Calculated properties

Li2BeP4O12 in P-421c was studied in r2SCAN, on the structure from HSE06, of the electrons alone, at long wavelengths, where its refractive index in r2SCAN equals 1.543 and its birefringence in r2SCAN equals 0.010.

ordered Ga0.25Al0.75N in P3m1 was studied in r2SCAN, on the structure from r2SCAN, of the electrons alone, where its refractive index in r2SCAN equals 2.115 and its birefringence in r2SCAN equals 0.039.

In the lab, K1 N3 (I4/mcm) shows a size of the birefringence of 0.14 (at 589 nm, approximate value). K1 N3 in C2/m was studied in r2SCAN, on the structure from r2SCAN+rVV10, of the electrons alone, where its refractive index in r2SCAN equals 1.583 and its birefringence in r2SCAN equals 0.404.

AgAuPS3 in C2 was studied in r2SCAN, on the structure from r2SCAN+D4, of the electrons alone, where its refractive index in r2SCAN equals 2.710 and its birefringence in r2SCAN equals 0.220.